Calculated properties

Calculations on a near-interface indium vacancy at the Al₂O₃/In₀.₅Ga₀.₅As(001) interface with cation termination (6.4 Å into the In0.5Ga0.5As from interface 2, the lower cation-terminated (001) face of In0.5Ga0.5As against Al2O3, at a site bonded to 4 As) with HSE06 (remark: one site in one model; one charge is only metastable; this method missed its lab check) yield an E(-2/-3) − E_V, with E_V of In₀.₅Ga₀.₅As of 0.71 eV, an energy from the -2/-3 defect transition level up to the In₀.₅Ga₀.₅As CBM of -0.19 eV, an E(-2/-3) − E_V, with E_V of amorphous Al₂O₃ of 2.60 eV and a trap level (-2/-3) below E_C of a-Al₂O₃ of 2.84 eV.